Computed values

Cs2NiO3 (space group Cmcm) by DFT (r2SCAN) => K0 31 GPa